Computed values

At the r²SCAN+rVV10 level, a loss peak (mostly the symmetric N-H stretch of hydrogen-bonded NH2 bonded to Si) in the infrared difference spectrum (after less before, reacting groups only, field normal to the surface, 20 cm-1 line width) of the step N-H* + Hf(NMe2)4 → N-Hf(NMe2)3* + HNMe2 on (101̄0) surface of β-Si₃N₄ bearing 4.5 NH₂ and 4.5 NH per square nanometer (1.3 nm² per periodic cell) (remark: such values missed their lab check in r2SCAN+rVV10; the product may have lower forms) shows a harmonic wavenumber of 3422 cm-1. At the DFT-PBEsol level, the band of the antisymmetric C-H stretch of CH3 bonded to Si (6 modes per cell) at the reacting site before the step O-SiMe3* + GaMe3 → O-GaMe2* + SiMe4 (earlier: SiMe3(NMe2) binds at O-H and loses NMe2 as HNMe2) on (101)-oriented alpha-cristobalite SiO₂ with 4.9 Q3 Si-OH surface sites per nm² (1.6 nm² per periodic cell) (remark: such values missed their lab check in r2SCAN+rVV10) shows a harmonic wavenumber (intensity-weighted mean) of 3036 cm-1. According to DFT (r2SCAN), the N–B complex (Nᵢ–B(Ga)) in wurtzite GaN [P6₃mc, #186] (charge +2, Cs symmetry, local vibrational mode: the 3rd highest of 11) has a harmonic wavenumber of 973 cm-1, a harmonic wavenumber (¹⁵N in place of ¹⁴N at the defect's N) of 968 cm-1 and a harmonic wavenumber (¹⁰B in place of ¹¹B at the defect's B) of 987 cm-1. At the r²SCAN+rVV10 level, a gain peak (mostly the scissor of NH2 bonded to Mo and N) in the infrared difference spectrum (after less before, reacting groups only, field normal to the surface, 20 cm-1 line width) of the step N2H4 → NHNH2* + H* (N2H4 dissociates at a bond to H) on bare Mo(110) (1.1 nm² cell) (remark: such values missed their lab check in r2SCAN+rVV10; the product may have lower forms) shows a harmonic wavenumber of 1595 cm-1. According to RPBE at r²SCAN's lattice, Mg on In's site next to O on P's site in zinc-blende InP [F-43m] (charge 0, C3v symmetry, local vibrational mode: the 3rd highest of 4, shared by the defect's Mg and O, in a phonon gap) (remark: its lab check passed, but had no case like this) has a harmonic wavenumber (64-site cell, one k-point) of 212 cm-1. According to DFT (r2SCAN), the H interstitial (Hᵢ) in cubic Cu₂O [Pn3̄m, #224] (charge +1, Cs symmetry, local vibrational mode: the 2nd highest of 6 found about its light atoms, a bend or wag of H across its bond to O) (remark: the structure may be metastable in r2SCAN) has a harmonic wavenumber of 883 cm-1 and a harmonic wavenumber (¹⁸O in place of ¹⁶O at an O 0.98 Å from the defect's H) of 880 cm-1. At the r²SCAN+rVV10 level, a gain peak (mostly the O-H stretch of weakly hydrogen-bonded OH bonded to two Al; the higher in wavenumber of 2 such) in the infrared difference spectrum (after less before, reacting groups only, field normal to the surface, 20 cm-1 line width) of the step Ru(chd)(CO)3 → Ru(chd)(CO)2* + CO (chd = 1,3-cyclohexadiene) on hydroxylated α-Al₂O₃(0001) (15.3 bridging OH/nm²) (1.4 nm² per periodic cell) (remark: such values missed their lab check in r2SCAN+rVV10; the product may have lower forms) shows a harmonic wavenumber of 3857 cm-1. At the r²SCAN+rVV10 level, the band of the C-C stretch of CH3 bonded to C (the highest in wavenumber of 3 such; 3 modes per cell) at the reacting site after the step Si-H* + Hf(NEt2)4 → Si-Hf(NEt2)3* + HNEt2 on hydrogen-terminated silicon (100)-(2×1) with one hydrogen atom at each end of every dimer (1.2 nm² per periodic cell) (remark: the product may have lower forms) shows a harmonic wavenumber (intensity-weighted mean) of 1047 cm-1. At the DFT (r2SCAN) level, the H–La complex (Hᵢ–La(Hf)) in m-HfO₂ (charge -2, C1 symmetry, local vibrational mode: the highest of 3) shows a harmonic wavenumber of 1364 cm-1, a harmonic wavenumber (96-site cell, one k-point) of 1345 cm-1 and a harmonic wavenumber (D in place of the defect's H) of 982 cm-1. At the r²SCAN+rVV10 level, the band of the bend of CH bonded to two C and N (mixed with the rock of CH3 bonded to C; the lower in wavenumber of 2 such; 2 modes per cell) at the reacting site after the step SiH3(NiPr2) → SiH3* + NiPr2* on bare Ru(0001) (1.0 nm² cell) (remark: such values missed their lab check in r2SCAN+rVV10; the product may have lower forms) shows a harmonic wavenumber (intensity-weighted mean) of 1251 cm-1. According to DFT (r2SCAN), the H–Hf complex (Hᵢ–Hf(Al)) in rhombohedral perovskite LaAlO₃ (charge +1, C1 symmetry, local vibrational mode: the 2nd highest of 4, mainly a stretch of Hf-H) (remark: may depend on the cell's size and k-points) has a harmonic wavenumber of 1062 cm-1. According to rev-vdW-DF2, the band of the symmetric Si-C stretch of CH3 bonded to Si (one mode per cell) at the reacting site after the step S-H* + SiMe3(NMe2) → S-SiMe3* + HNMe2 on zinc-blende ZnS(110), with one H2S for each top Zn, a third of them split into SH and H (1.2 nm² cell) (remark: the product may have lower forms) has a harmonic wavenumber of 611 cm-1. At the DFT (r2SCAN) level, the H–Ge complex (Hᵢ–Ge(La)) in hexagonal La₂O₃ (charge +2, C1 symmetry, further mode above the host's phonon bands: the 3rd highest of 4, largest on an O with 1 Ge, 1 H, 3 La and 7 O as neighbours) shows a harmonic wavenumber of 663 cm-1. According to rev-vdW-DF2, the band of the Ge-O stretch of OH bonded to Ge (2 modes per cell) at the reacting site after the step O-H* + Hf(NEtMe)4 → O-Hf(NEtMe)3* + HNEtMe on germanium (100)-(2×1) surface with one OH group and one hydrogen atom per dimer and the groups lined up on one side of the row (1.3 nm² per periodic cell) (remark: the product may have lower forms) has a harmonic wavenumber (intensity-weighted mean) of 624 cm-1. At the DFT (r2SCAN) level, the H–O complex (Hᵢ–O(P)) in 3C-GaP (charge +2, Cs symmetry, local vibrational mode: the 2nd highest of 4, a bend or wag of H across its bond to O) shows a harmonic wavenumber of 989 cm-1, a harmonic wavenumber (64-site cell, one k-point) of 999 cm-1, a harmonic wavenumber (D in place of the defect's H) of 716 cm-1 and a harmonic wavenumber (¹⁸O in place of ¹⁶O at the defect's O) of 987 cm-1. At the rev-vdW-DF2 level, the band of the in-plane vibration of H bonded to three Rh (the lower in wavenumber of 2 such; one mode per cell) at the reacting site after the step SiH2Cl* → SiH2* + Cl* (earlier: SiH2Cl2 dissociates at its bond to Cl) on bare (111)-oriented Rh (1.0 nm² per periodic cell) (remark: such values missed their lab check in r2SCAN+rVV10; the product may have lower forms) shows a harmonic wavenumber of 536 cm-1. At the DFT-PBEsol level, the band of the bend of GeH bonded to Ge and two Si (2 modes per cell) at the reacting site after the step Si-H* + Hf(NEtMe)4 → Si-Hf(NEtMe)3* + HNEtMe on Si₀.₅Ge₀.₅(100)-(2×1) with the single dangling bond of every dimer atom passivated by H (1.2 nm² per periodic cell) (remark: one random arrangement of the alloy; the product may have lower forms) shows a harmonic wavenumber (intensity-weighted mean) of 538 cm-1. According to DFT-PBEsol, the band of the torsion of CH3 bonded to N (the higher in wavenumber of 2 such; 3 modes per cell) at the reacting site after the step C-H* + Hf(NMe2)4 → C-Hf(NMe2)3* + HNMe2 on diamond(111), with one H on each top C atom (0.9 nm² cell) (remark: the product may have lower forms) has a harmonic wavenumber (intensity-weighted mean) of 338 cm-1. At the rev-vdW-DF2 level, the band of the antisymmetric Hf-N stretch of N bonded to two C and Hf (mixed with the skeletal bend at N bonded to two C and Hf; rock of CH3 bonded to N; one mode per cell) at the reacting site after the step O-H* + Hf(NMe2)4 → O-Hf(NMe2)3* + HNMe2 on fully OH-covered Si-face 4H-SiC(0001) surface (one OH on each surface Si) (1.0 nm² per periodic cell) (remark: an idealized termination; the product may have lower forms; less sure, as it couples to atoms that were held) shows a harmonic wavenumber of 510 cm-1. At the PBEsol at r²SCAN's lattice level, the vacancy–Si complex (Vac(Hf)–Si(Hf)) in HfZrO₄ [Pc, #7] (polar orthorhombic phase, Hf and Zr in alternate (001) planes, charge -4, C1 symmetry, local vibrational mode: the highest of 3, mainly a stretch of O-Si) (remark: its lab check passed, but had no case like this) shows a harmonic wavenumber of 1016 cm-1. At the RPBE at r²SCAN's lattice level, the N–Ge complex (N(O)–Ge(Zr)) in m-ZrO₂ (charge +4, at a 3-fold site of O, C1 symmetry, local vibrational mode: the highest of 2, mainly a stretch of O-N) (remark: its lab check passed, but had no case like this) shows a harmonic wavenumber of 1218 cm-1. At the PBEsol at r²SCAN's lattice level, substitutional N on the O site (N(O)) in cubic Sc₂O₃ [Ia3̄, #206] (charge +2, C1 symmetry, local vibrational mode: the only one, mainly a stretch of O-N) (remark: its lab check passed, but had no case like this) shows a harmonic wavenumber of 1059 cm-1. At the HSE06 at r²SCAN's lattice level, the vacancy–N complex (Vac(O)–N(O)) in bixbyite Y₂O₃ (charge +1, C1 symmetry, local vibrational mode: the only one, mainly a stretch of Y-N) (remark: its lab check passed, but had no case like this) shows a harmonic wavenumber of 673 cm-1. According to HSE06 at r²SCAN's lattice, substitutional B on the Mg site (B(Mg)) in cubic MgO [Fm3̄m, #225] (charge 0, C3v symmetry, local vibrational mode: the 2nd highest of 2, 2-fold degenerate) (remark: its lab check passed, but had no case like this) has a harmonic wavenumber of 798 cm-1.